DFT results

We ran DFT (PBEsol) on ordered ZnSe0.25Te0.75 (#8) and found that its bulk modulus B0 is 53 GPa.